First-principles data

Compound; System; Method; Remark; Result
WO3(001) (monoclinic, clean surface); ordered monolayer of the thiol C6H5F9S (R-SH → RS* + H*, R = 1H,1H,2H,2H-perfluorohexyl, H* on a surface anion), 1.84 molecules per nm², 1 per cell; BEEF-vdW on rev-vdW-DF2 geometries; "not checked against measurements; protons moved, so the layer isn't quite the equation's product"; average reaction energy per adsorbate (uncoated surface and gas as reference, negative = favourable) -0.99 eV
amorphous In-Ga-Zn oxide (In:Ga:Zn = 1:3:6); "In atom (neighbours O at 2.03, 2.05, 2.09 and 2.17 Å; nearest metal Zn at 3.01 Å; 3.83 Å from the defect) at an O vacancy (charge +1; the missing O was bonded to 1 In, 1 Ga and 1 Zn; nearest metals In at 2.1 Å, Ga at 2.2 Å, Zn at 2.4 Å, Zn at 3.2 Å and Ga at 3.2 Å)"; LAK on r2SCAN geometries; "not checked against measurements; a learned potential made the glass; it may ionize in a larger cell; the isotropic part lacks core polarization; this form is never the stable one in HSE06"; "isotropic hyperfine interaction with the indium-115 nucleus 172 MHz; principal value of A(¹¹⁵In) with the smallest magnitude 170 MHz; intermediate-magnitude principal value of the ¹¹⁵In hyperfine tensor 170 MHz; largest-magnitude principal value of the ¹¹⁵In hyperfine tensor 176 MHz"
SiH2OC(CH3)(CHC(CH3)(O))(ads) → SiHOC(CH3)(CHC(CH3)(O))(ads) + H(ads) on Ni(111); -; optB88-vdW//rev-vdW-DF2; not checked against measurements; reaction energy relative to isolated adsorbed species, without coadsorbate interactions -0.39 eV
amorphous indium gallium oxide with an atomic In:Ga ratio of 1:2; "In atom (bonded to 5 O; 3.94 Å from the defect) at an O vacancy (charge 0; the missing O was bonded to 4 Ga; nearest metals Ga at 1.8 Å, Ga at 2.1 Å, Ga at 2.3 Å, Ga at 2.3 Å and Ga at 3.2 Å)"; r2SCAN; "such values missed their lab check, which had only other elements; a learned potential made the glass"; "¹¹⁵In nuclear quadrupole coupling constant (C_Q) -289 MHz; η_Q 0.19"
HNEt2 adsorbed on a free monolayer of MoS2; coverage 0.72 per nm², intact; r2SCAN+rVV10; -; shortest nonbonded distance from H of the adsorbed species to S of the substrate surface 2.86 Å
clean W(110) vs. amorphous HfO2 with 6.7 OH/nm²; "initial uptake of MoO2Cl2 after the inhibitor 3-hexyne (100 Pa; a layer with a one-molecule gap in each cell wherever it stays), precursor at 10 Pa"; transition-state theory on rev-vdW-DF2//r2SCAN+rVV10 (no better than guessing on published processes); "this method missed its lab check on sticking probabilities; first steps on ideal surfaces, not a film's selectivity; one patch of a glass that a learned potential made; this approach missed its lab check on selectivity; uptake on W(110) may be too high"; "log10 of the uptake selectivity for W(110) over HfO2 (ratio of rates) at 250 °C 0.0; log10 of the uptake selectivity for W(110) over HfO2 (ratio of rates) at 400 °C 0.1; log10 of the uptake selectivity for W(110) over HfO2 (ratio of rates) at 550 °C 0.4"
formation of WH(SiH3O)Cl4 from WOCl4 and SiH4 via gas-phase addition; -; PBE0-D3(BJ)//ωB97X-D3(BJ); not checked against measurements; enthalpy change from reactants to products at 298 K 4.6 kJ mol⁻¹
AlN(10-10), with one NH2 on each top Al and one H on each top N, after replacing 4.3 NH2 per nm² by F; reaction NH2(surface) + HF(g) → F(surface) + NH3(g), 0.93 nm² cell; rev-vdW-DF2//r2SCAN+rVV10; not checked against measurements; "average reaction energy from zero to this coverage -1.29 eV; average reaction energy from 2.2 per nm² to this coverage -1.19 eV"